Computed values

compound; symmetry; system; functional; remark; result
Ru-doped Σ3 (111)[1-10] coherent twin grain boundary of fcc Rh; -; solute coverage 1.33 atoms/nm²; PBEsol; "the same calculation in r2SCAN missed its lab check; the solute's site lies off the boundary plane"; strongest-binding-site segregation energy, relative to the most stable site in bulk Rh (negative if bound) -0.02 eV
single Au atom adsorbed on monolayer 1T-HfS₂; -; -; PBEsol; the same calculation in r2SCAN+rVV10 missed its lab check on metal adatoms; E_ads (vs. isolated atom, negative = bound) -1.790 eV
amorphous In-Ga-Zn oxide (In:Ga:Zn = 1:2:1); -; "O atom (bonded to 2 Ga and 1 Zn; to 3 Ga and 1 Zn without the defect; 2.79 Å from the defect) at an O vacancy with one H 3.9 Å away (charge -1; as H on metal; the missing O was bonded to 1 In and 2 Ga; the metals nearest to the vacant site are In at 1.4 Å, Ga at 1.7 Å, Zn at 2.2 Å, Ga at 2.8 Å and Zn at 3.6 Å)"; r2SCAN; "not checked against measurements; a learned potential made the glass; metals trap two of the electrons, and in HSE06 such forms are almost never as stable as charge +1; without the cell's charged background, about 0.2 eV higher per unit of positive charge; with the core hole its sign may differ"; "initial-state chemical shift of the O 1s binding energy from its mean in the defect-free film 0.13 eV; initial-state O 1s core-level binding energy shift relative to the same atom in the defect-free structure -0.12 eV"
elementary step SiH(CH₃)₃* → Si(CH₃)₃* + H* on CH₃-covered Ru(0001) with 5.9 preadsorbed CH₃ per nm²; -; surface cell area 1.02 nm²; rev-vdW-DF2; "this method missed its lab check on clean surfaces' barriers; an adsorbed state may be short-lived"; reaction barrier measured from the adsorbed reactant 0.25 eV
amorphous In-Zn-O with In:Zn = 1:2; -; O atom (neighbours In at 2.04 Å (which has 5 O), In at 2.10 Å (6 O), In at 2.20 Å (5 O), Zn at 2.40 Å (5 O)), non-defective cell, melt-quench realization 4, spectrum broadened by 1 eV, photon energies calibrated using the experimental ZnO peak; r2SCAN with a full core hole; "not checked against measurements; a learned potential made the glass"; "O K-edge absorption cross section at the 1st of 5 peaks 0.82 Mb; σ_abs at O K-edge peak 2 of 5 0.70 Mb; photoabsorption cross-section σ at the 3rd of 5 O K-edge peaks 0.69 Mb; photoabsorption cross-section σ at O K-edge peak 4 of 5 0.71 Mb; photoabsorption cross-section σ at O K-edge peak 5 of 5 0.38 Mb"
•N≡Ga2Al dangling bond with the N replaced by O, near the interface of Si₃N₄ on polar-face Al₀.₂₅Ga₀.₇₅N; -; 1.1 Å from the Si₃N₄/N-face Al₀.₂₅Ga₀.₇₅N(000-1) interface (interface 2), on the Al₀.₂₅Ga₀.₇₅N side; HSE06; "one site in one model; not checked against measurements"; passivation energy relative to molecular O₂ and N₂, EF at Al₀.₂₅Ga₀.₇₅N mid-gap, negative when exothermic -4.37 eV
dissociation of adsorbed MoP(PF₃)₃ into adsorbed Mo(PF₃)₃ and P on Mo/N-terminated β-Mo₂N(001); -; -; RPBE//rev-vdW-DF2; "the program warned about an electronic state; no saddle was found on the path"; energy of the highest point on the proposed path relative to the adsorbed reactant 0.42 eV
clean RuO₂(110); -; ordered monolayer of the sulfonic acid C4H10O3S (R-SO3H → RSO3* + H*, R = butyl, H* on a surface anion), 1-molecule cell, 2.55 molecules/nm²; rev-vdW-DF2; "not checked against measurements; r2SCAN+rVV10's magnetism here may be an artefact; without spin, though the layer may be magnetic"; "per-molecule reaction energy ΔEr (from the uncoated surface and gaseous reactant, ΔEr < 0 favorable) -3.37 eV; reaction energy per unit area relative to the uncoated surface and gas-phase molecules (negative = favorable) -8.6 eV/nm²"
gaseous BH(NEtMe); -; name: (ethylmethylamido)hydridoboron; binary-encounter-Bethe (BEB) theory on G0W0 levels//ωB97X-D3(BJ); not checked against measurements; "total electron-impact ionization cross section at 50 eV 12.9 Å²; total electron-impact ionization cross section at 70 eV 13.6 Å²; total electron-impact ionization cross section at 100 eV 13.1 Å²; total electron-impact ionization cross section at 200 eV 10.3 Å²; total electron-impact ionization cross section at 500 eV 5.99 Å²; total electron-impact ionization cross section at 1000 eV 3.62 Å²"
orthorhombic PtSi; Pnma, orthorhombic; free-standing 1.79 nm thick (001) film, atomic layers: 24, termination: Si on Pt (both faces), unrelaxed first interlayer spacing: 0.66 Å, temperature: 300 K, current direction: [100]; RPBE on rescaled r2SCAN geometries; not checked against measurements; "ballistic Landauer conductance per width 7.94 G₀/nm; Sharvin conductance per unit cross section GSh/A 0.341 ×10¹⁵ S/m²; Sharvin conductance per unit area relative to the bulk value 0.785; conductivity relative to bulk at the same constant relaxation time 0.638"
Ag→Ir substitution (Ag in place of Ir) at the Σ3 (111)[1-10] symmetric tilt GB in CsCl-structure IrAl; -; solute at the Ir site with the most free volume, 1 atom per 0.62 nm²; r2SCAN; not checked against measurements; segregation energy relative to a substitutional site in bulk IrAl (negative = favorable segregation) -0.94 eV
HCHO adsorbed on Mo(110) precovered with 12.5 CO per nm²; -; 1.12 nm² cell; optB88-vdW//rev-vdW-DF2; the same calculation in rev-vdW-DF2 missed its lab check on clean surfaces; "adsorption energy E_ads (negative = bound) -0.81 eV; change in E_ads with respect to the pristine surface (positive = less strongly bound) 1.52 eV"